Simulation summary

transition-state theory with Eckart tunneling on PW6B95-D3(BJ)//ωB97X-D3(BJ) predicts that the gas-phase protolysis Pt(CH3)2(NH2)Cp + NH3 → Pt(CH3)(NH2)2Cp + CH4 (remark: the same calculation in ωB97M-V missed its lab check on rates) has a base-10 logarithm of the limiting high-pressure rate constant k∞ in cm³ molecule⁻¹ s⁻¹ at 100 °C of -38.4, a base-10 logarithm of the limiting high-pressure rate constant k∞ in cm³ molecule⁻¹ s⁻¹ at 200 °C of -33.4, a base-10 logarithm of the limiting high-pressure rate constant k∞ in cm³ molecule⁻¹ s⁻¹ at 300 °C of -30.0 and a base-10 logarithm of the limiting high-pressure rate constant k∞ in cm³ molecule⁻¹ s⁻¹ at 400 °C of -27.5. r²SCAN gives a Ga atom (neighbours O at 1.80, 1.82 and 1.86 Å; nearest metal Ga at 2.59 Å; 2.47 Å from the defect) at an O vacancy holding one H (charge 0; as H on metal; the missing O was bonded to 3 Ga; nearest metals Ga at 1.8 Å, Ga at 1.9 Å, Ga at 2.5 Å, Ga at 3.0 Å and Zn at 3.0 Å) in amorphous Ga-Zn oxide (Ga:Zn = 5:1) (remark: not checked against measurements; a learned potential made the glass; this method's Ga and In couplings were 30 to 70% too small in two measured radicals; the isotropic part lacks core polarization; this form is never the stable one in HSE06) an isotropic average Tr(A)/3 of the ⁶⁹Ga hyperfine tensor of 402 MHz, a ⁶⁹Ga principal hyperfine coupling (smallest in magnitude) of 352 MHz, a principal ⁶⁹Ga hyperfine coupling constant of intermediate magnitude of 358 MHz and a ⁶⁹Ga hyperfine principal value (largest in magnitude) of 496 MHz. r2SCAN+rVV10 on rev-vdW-DF2 geometries gives an ordered monolayer of the phosphonic acid C4H11O3P (R-PO(OH)2 → RPO3H* + H*, R = butyl, H* on a surface anion) on rutile SnO2, clean (110) surface (surface density 3.11 molecules per nm², 2 in each cell) (remark: this kind of calculation missed its lab check; sensitive to the slab's thickness; such changes were mostly too negative; a proton has passed between the heads, so the equation gives their average form) a work function shift relative to the uncoated surface, from the vacuum potential step in the absence of band bending of -1.63 eV. HSE predicts that V_O defect in the interface region of a-La2O3 on a-SiO2 (d = 2.2 Å into a-La2O3 from interface 2, 4 La nearest neighbors, EF − EV(a-La2O3) = 0, O2-molecule chemical potential) (remark: one site in one model; not checked against measurements) has a defect formation energy in charge state 0 of 6.32 eV. binary-encounter-Bethe (BEB) theory on G0W0 levels//ωB97X-D3(BJ) predicts that gaseous PH2(SiMe3) (name: (trimethylsilyl)phosphine) (remark: not checked against measurements) has a Maxwellian-averaged ionization rate coefficient at an electron temperature of 2 eV of 5.1e-16 m³/s, a Maxwellian-averaged ionization rate coefficient at an electron temperature of 3 eV of 4.1e-15 m³/s, a Maxwellian-averaged ionization rate coefficient at an electron temperature of 5 eV of 2.7e-14 m³/s and a Maxwellian-averaged ionization rate coefficient at an electron temperature of 10 eV of 1.3e-13 m³/s. HISS gives a pair made of scandium replacing gallium and lithium replacing gallium in wurtzite gallium nitride in P6_3mc (total spin moment of 3 μB in the +1 charge state and 2 μB in the 0 charge state) (remark: the same atoms are lower as another defect; the spin is unsure; such values missed their lab check) a vertical emission energy for radiative electron capture at charge state +1 of 2.76 eV and a vertical photoionization energy for hole emission from charge state +1 of 1.30 eV. r2SCAN+rVV10 predicts that a ferroelectric Pca2_1 ZrO2(111) film sandwiched between Ru(0001) electrodes under short-circuit conditions (6 cation planes thick, hcp Ru strained to fit the film, abrupt single-domain model, polarization counted from cubic fluorite, with 1/2 N added for each outermost cation at its top interface, polarized away from the top interface) (remark: the same calculation in HSE06 missed its lab check) has an electron barrier height for polarization directed away from the interface of 1.91 eV, a Schottky barrier for electrons ΦBn (P toward the contact) of 1.88 eV, a hole barrier height for polarization directed away from the interface of 2.47 eV and a Schottky barrier for holes ΦBp (P toward the contact) of 2.50 eV. r2SCAN molecular dynamics predicts that the recoil ejection of WO from the surface of bare monoclinic WO3(001) (kick along the outward normal to the group WO as a whole, which has 5 W-O bonds to the surface and whose W lies 1.65 Å below the highest atom, 1.08 nm² cell at 0 K, one trajectory after a recoil of 13.67 eV, the departing fragment being the kicked atoms with any ligands that hung on them, less any that have broken away) (remark: may be off, as the trajectory didn't conserve energy well) has a rise of the departing fragment at 15.33 fs of 0.54 Å, a rise of the departing fragment at 31.24 fs of 1.03 Å, a rise of the departing fragment at 52.18 fs of 1.52 Å, a rise of the departing fragment at 80.25 fs of 2.04 Å, a rise of the departing fragment at 107.25 fs of 2.55 Å and a rise of the departing fragment at 137.25 fs of 3.03 Å. r2SCAN+rVV10 predicts that the reaction F(g) → F(surface) on W(110), with half a layer of O in threefold hollows (2×1), after adsorbing 14.2 F per nm² (1.13 nm² cell) (remark: this method missed its lab check; a rebuilt layer, which a real surface needn't reach) has a ΔEr averaged over coverage from 0 to this value of -4.49 eV. HSE06 on r2SCAN geometries predicts that an extra Mo atom in amorphous ZrO2 (mean over cells' lowest sites) (remark: not checked against measurements; a learned potential made the glass; an electronic state is unsure; charge or spin leaves the guest in some cells) has a (2+/0) charge transition level above the VBM of 4.02 eV. optB88-vdW//rev-vdW-DF2 predicts that BH2 on Mo(321) in the presence of preadsorbed acac (1.8 ligands/nm²) (1.67 nm² cell, acac: acetylacetonate) (remark: the same calculation in rev-vdW-DF2 missed its lab check on clean surfaces; the layer has a lower arrangement that the search missed; the clean surface's cell may differ in width) has an adsorption energy relative to that on the clean surface (positive = destabilized) of -0.04 eV. r²SCAN gives an O atom (bonded to 2 In, 1 Ga and 1 Zn; 3.07 Å from the defect) at an O vacancy (charge 0; the missing O was bonded to 3 In; nearest metals In at 1.5 Å, In at 2.2 Å, In at 2.6 Å, In at 3.5 Å and Zn at 3.5 Å) in a-In–Ga–Zn–O with cation ratio In:Ga:Zn = 5:1:6 (remark: such values missed their lab check; a learned potential made the glass; includes a lasting rearrangement of the glass) a ¹⁷O QCC (C_Q) of 4.02 MHz and a quadrupole asymmetry parameter η of 0.73. HSE06 on r2SCAN+rVV10 geometries predicts that wurtzite-type ZnO with sodium substituted on 16.7% and boron on 16.7% of the cation sites (cell and ions relaxed to zero stress, single Zn32Na8B8O48 SQS cell) (remark: this method missed its lab check) has a calculated band-gap energy (counting any defect levels) of 2.5 eV. LDA + Kubo-Greenwood on PBEsol geometries gives randomly placed Nb atoms on Sc sites in cubic scandium trialuminide (Al3Sc) in Pm-3m (Sc-site fraction 48%, overall site fraction 12.0/100, no phonons, direction-averaged) a ρ0 of 42.0 μΩ-cm and a residual electrical resistivity normalized by defect concentration of 3.5 μΩ cm per % of sites. r2SCAN with HSE06 band edges predicts that an iron interstitial defect in cubic Ga3AlP4 in P-43m (atomically ordered alloy, growth limit most favourable to defect formation, iron chemical potential of -0.09 eV measured from the element) (remark: a lower state may be missing; an unsure finite-size correction; not checked against measurements) has an E_f(q = +3, EF = E_VBM) of 1.13 eV. RPBE predicts that orthorhombic LiIr3 in Imm2 (remark: not checked against measurements) has a combined area of the spin-up and spin-down Fermi surfaces of 38.7 Å⁻², a mean Fermi velocity vF of 5.47 ×10⁵ m/s and a density of states at the Fermi level of 0.734 states/(eV atom).